Computed values

According to hybrid DFT (HSE06), Al2SiTe (C2/m) has a computed band gap of 0.7 eV.
According to HSE06 with spin-orbit coupling, PtAgO2 (P2/m) has an inversion energy by HSE06 (negative if inverted) of 1.88 eV and a band gap by HSE06 with spin-orbit coupling of 1.65 eV.
According to Boltzmann equation in the hybrid HSE06, ZnSeO3 (Pnma) (temperature: 300) has a mean lattice thermal conductivity at 300 K by the Boltzmann equation in HSE06 of 1.38 W/(m K), a lattice thermal conductivity in its worst direction at 300 K by the Boltzmann equation in HSE06 of 1.19 W/(m K), a ratio of the best direction's lattice thermal conductivity to the worst's at 300 K by the Boltzmann equation in HSE06 of 1.31, a mean width of the phonons, as a share of their frequency, at 300 K by the Boltzmann equation in HSE06 of 7.04 % and a share of the lattice thermal conductivity that is tunnelling between modes at 300 K by the Boltzmann equation in HSE06 of 32.98 %.
According to Meep, on r2SCAN+rVV10, CsCl-type InTe has a wire-grid extinction ratio at 193 nm of 12.0 dB and a wire-grid transmittance at 193 nm of 28 %.
At the DFT (r2SCAN) level, Al2Ca3O6 (R3c) shows a bulk modulus of 104 GPa.
At the DFT (r2SCAN) level, ScAuS2 (R-3m) shows a bulk modulus of 71 GPa.
According to r2SCAN+rVV10, Zn2Ba2Sb3 (C2/m) has a mean linear thermal expansion at 300 K in the full quasi-harmonic approximation by r2SCAN of 16.2 10⁻⁶/K and a share of the positive part of the expansion at 300 K that modes with a negative Grüneisen parameter cancel, by r2SCAN with dispersion forces of 0.00 %.
At the DFT (r2SCAN) level, CoMgY4 (F-43m) shows a root-mean-square Fermi velocity of 0.92 10⁵ m/s, a plasma frequency along a of 0.84 eV, a plasma frequency along b of 0.84 eV and a plasma frequency along c of 0.84 eV.